First-principles data

YPd2Sn2 in I4/mmm, tetragonal / r2SCAN / unscreened free-electron (Drude) plasma energy 5.39 eV / lowest principal unscreened plasma frequency 4.83 eV / lowest plasmon energy 12.60 eV / Q_LSP (−ε′/ε″) at 633 nm 0.30 / solar absorptance of an opaque sample 42 % / visible light transmittance of a 10 nm film 44 %
Pd3Pt in Cmmm, orthorhombic / r2SCAN / unscreened free-electron (Drude) plasma energy 6.86 eV / lowest principal unscreened plasma frequency 6.66 eV / Q_LSP (−ε′/ε″) at 633 nm 1.0 / solar absorptance of an opaque sample 22 % / visible light transmittance of a 10 nm film 21 % / width of the hyperbolic frequency range 0.00 eV
LaRh3SnB in Cmcm, orthorhombic / r2SCAN / unscreened free-electron (Drude) plasma energy 2.44 eV / lowest principal unscreened plasma frequency 1.96 eV / lowest plasmon energy 8.24 eV / solar absorptance of an opaque sample 48 % / visible light transmittance of a 10 nm film 26 % / width of the hyperbolic frequency range 0.00 eV
Pt2Ga2Bi in I4/mmm, tetragonal / r2SCAN / unscreened free-electron (Drude) plasma energy 6.22 eV / lowest principal unscreened plasma frequency 4.76 eV / lowest plasmon energy 15.50 eV / Q_LSP (−ε′/ε″) at 633 nm 0.59 / solar absorptance of an opaque sample 32 % / visible light transmittance of a 10 nm film 23 %
CuZn6Ga2 in Immm / r2SCAN / unscreened free-electron (Drude) plasma energy 8.09 eV / lowest principal unscreened plasma frequency 7.81 eV / lowest plasmon energy 12.53 eV / Q_LSP (−ε′/ε″) at 633 nm 1.1 / solar absorptance of an opaque sample 20 % / visible light transmittance of a 10 nm film 25 %
La2Ni4AuAs3 in P-4m2, tetragonal / r2SCAN / unscreened free-electron (Drude) plasma energy 3.27 eV / lowest principal unscreened plasma frequency 1.83 eV / lowest plasmon energy 14.10 eV / solar absorptance of an opaque sample 48 % / visible light transmittance of a 10 nm film 30 % / width of the hyperbolic frequency range 0.00 eV
Zr5AlSb3 in P6_3/mcm, hexagonal / r2SCAN / unscreened free-electron (Drude) plasma energy 2.34 eV / lowest principal unscreened plasma frequency 2.22 eV / lowest plasmon energy 17.47 eV / Q_LSP (−ε′/ε″) at 633 nm 0.03 / solar absorptance of an opaque sample 44 % / visible light transmittance of a 10 nm film 26 %
SrSn4 in Imma, orthorhombic / r2SCAN / unscreened free-electron (Drude) plasma energy 5.58 eV / lowest principal unscreened plasma frequency 3.62 eV / lowest plasmon energy 12.68 eV / Q_LSP (−ε′/ε″) at 633 nm 0.84 / solar absorptance of an opaque sample 24 % / visible light transmittance of a 10 nm film 19 %
La2C2Cl in C2/c / r2SCAN / unscreened free-electron (Drude) plasma energy 2.83 eV / lowest principal unscreened plasma frequency 0.47 eV / lowest plasmon energy 11.48 eV / solar absorptance of an opaque sample 55 % / visible light transmittance of a 10 nm film 40 % / width of the hyperbolic frequency range 0.63 eV
Ca2ZnGa3 in Cm, monoclinic / r2SCAN / unscreened free-electron (Drude) plasma energy 3.80 eV / lowest principal unscreened plasma frequency 3.29 eV / lowest plasmon energy 13.10 eV / solar absorptance of an opaque sample 45 % / visible light transmittance of a 10 nm film 16 % / width of the hyperbolic frequency range 0.00 eV
NiRhSi in Pnma, orthorhombic / r2SCAN / unscreened free-electron (Drude) plasma energy 2.71 eV / lowest principal unscreened plasma frequency 2.38 eV / lowest plasmon energy 19.97 eV / solar absorptance of an opaque sample 48 % / visible light transmittance of a 10 nm film 26 % / width of the hyperbolic frequency range 0.00 eV
LaAl2C2 in P-3m1, trigonal / r2SCAN / unscreened free-electron (Drude) plasma energy 4.49 eV / lowest principal unscreened plasma frequency 1.29 eV / lowest plasmon energy 15.63 eV / onset of interband transitions 1.22 eV / solar absorptance of an opaque sample 56 % / visible light transmittance of a 10 nm film 45 %